{"formula": "rhombohedral Sb2Te3", "sg": "R-3m", "case": "Fe on Sb's site", "xc": "DD-RSH-CAM", "remark": "this charge state isn't settled", "nearest-neighbor Fe-Te distance (charge state -1) [angstrom]": 2.87, "magnitude of the Fe displacement from its lattice site for defect charge -1 [angstrom]": 0.12}
{"formula": "shorted thin-film capacitor of wurtzite-structured Al₀.₆₇Sc₀.₃₃N(0001) with Ti-terminated TiN(111) as top and bottom electrodes", "case": "8 cation planes thick, ordered alloy with zigzag chains of the rarer cation, at -2% biaxial strain, rock-salt TiN strained to fit the film, abrupt single-domain model, at the interface that the polarization points away from", "xc": "r2SCAN+rVV10", "remark": "not checked against measurements; the electrode is strained by up to 7.5%", "interfacial Sc–Ti contact density (Sc in the film, Ti in the electrode) [per nm²]": 15.1, "length of the shortest contact between scandium in the film and titanium in the electrode [angstrom]": 2.72, "mean separation of film Sc and electrode Ti atoms in contact across the interface [angstrom]": 3.19}
{"formula": "amorphous HfO₂ with 6.7×10¹⁴ OH/cm²", "case": "reaction OH* + Si(nBu)(OH)3 → C4H11O3Si* + H2O (Si(nBu)(OH)3 = butyltrihydroxysilane), 1.19 nm² periodic slab, gas held at 10 Pa", "xc": "transition-state theory on optB88-vdW//r2SCAN+rVV10", "remark": "not checked against measurements; one patch of a glass that a learned potential made; with estimated vibrations", "E_a for desorption of the gaseous product (Arrhenius, 250 °C) [eV]": 0.97, "log10 k_des (k_des in s⁻¹) for the gaseous product at 250 °C": 7.1}
{"formula": "orthorhombic titanium monosilicide", "sg": "Pnma", "case": "N bound to the Ti vacancy, N adjacent to 2 Si and 3 Ti, including the cost of creating the Ti vacancy, relative to gas-phase N₂ and pure titanium", "xc": "PBEsol on rescaled r2SCAN geometries", "remark": "not checked against measurements", "solution energy without ZPE correction [eV]": 3.02, "E_sol incl. r2SCAN ZPE [eV]": 3.03}
{"formula": "3C-carborundum", "sg": "F4̄3m", "case": "Au incorporated on the Si sublattice (Au_Si), neutral defect with 3 unpaired electrons, concentration 1 × 10²⁰ cm⁻³", "xc": "r2SCAN + T-matrix and Boltzmann transport", "remark": "this method missed its lab check; leaves out scattering by the defect's spin or reorientation", "mean inverse phonon lifetime at 2 THz from defect-induced force-constant changes alone [ns⁻¹]": 0.073, "mean inverse phonon lifetime at 3 THz from defect-induced force-constant changes alone [ns⁻¹]": 0.43, "mean inverse phonon lifetime at 4 THz from defect-induced force-constant changes alone [ns⁻¹]": 1.8, "mean inverse phonon lifetime at 6 THz from defect-induced force-constant changes alone [ns⁻¹]": 30, "mean inverse phonon lifetime at 8 THz from defect-induced force-constant changes alone [ns⁻¹]": 140, "mean inverse phonon lifetime at 12 THz from defect-induced force-constant changes alone [ns⁻¹]": 81}
{"formula": "intermediate of the gas-phase ligand exchange IrCp(CO)2 + AlCl3 → IrCl(CO)2 + AlCpCl2", "case": "in the singlet state, with the new bonds and those yet to be cleaved", "xc": "ωB97M-V//ωB97X-D3(BJ)", "remark": "not checked against measurements", "298 K enthalpy referenced to the isolated reactants [kJ mol⁻¹]": -16.8}
{"formula": "a-SiCN:H with 39 at.% H (modeled as Si₃₆N₂₂C₂₈H₅₄)", "case": "one CH4 molecule, site: one cell's bottleneck, ring: 13 Si, 10 C, 3 N, center to nearest atom of undisturbed glass: 1.67 Å, shortest contact: H–H 1.75 Å", "xc": "transition-state theory on r2SCAN+rVV10", "remark": "not checked against measurements; the glass is a bond-switching model; uncertain by an order of magnitude or more; a real film may be far more permeable", "log10 of that cell's dilute-gas permeability in mol/(m s Pa) at 25 °C": -29.9, "log10 of that cell's dilute-gas permeability in mol/(m s Pa) at 200 °C": -24.4, "log10 of that cell's dilute-gas permeability in mol/(m s Pa) at 400 °C": -21.5}
{"formula": "polar orthorhombic (space group No. 29) HfO₂ co-substituted with Al (3.12% of cation sites) and Sc (3.12% of cation sites) plus compensating O-site vacancies (1.56% of O sites)", "case": "stress-free, one SQS (Hf₃₀AlScO₆₃), homogeneous switching, polar layers become spacers and spacers become polar", "xc": "r2SCAN+rVV10", "average anion displacement relative to the cations [angstrom]": 0.540, "effective charge per anion over the polarisation reversal path [e]": -1.94}